First-principles data

We ran PBEsol on HSE06 geometries on Al on La's site next to a vacancy of O in hexagonal La2O3 (P-3m1) (charge -1, spin 1/2, on the O site with 4 La at a mean 2.39 Å, about Cs symmetry, nucleus: La with 6 O at 2.35 to 2.86 Å, 3.83 Å from the atom with the most spin) (remark: hardly checked against measurements for such a metal; the orbital term is left out, and may be large; the isotropic part lacks core polarization) and found that its ¹³⁹La Fermi contact hyperfine coupling is 127 MHz and its anisotropic ¹³⁹La hyperfine coupling constant b (A∥ = a + 2b) is 6.46 MHz.

We ran HSE06 on the La<sub>Hf</sub>–V<sub>O</sub> center in ordered Hf<sub>0.5</sub>Zr<sub>0.5</sub>O<sub>2</sub> (Pc) (polar orthorhombic phase, Hf and Zr in alternate (001) planes, charge 0, spin 1/2, on the O site with 2 Hf and 1 Zr at a mean 2.11 Å, about C1 symmetry, nucleus: La with 7 O at 2.30 to 2.82 Å, part of the defect, 3.7 Å from the atom with the most spin) (remark: the isotropic part lacks core polarization) and found that its ¹³⁹La Fermi contact hyperfine coupling is 368 MHz and its anisotropic ¹³⁹La hyperfine coupling constant b (A∥ = a + 2b) is 42.1 MHz.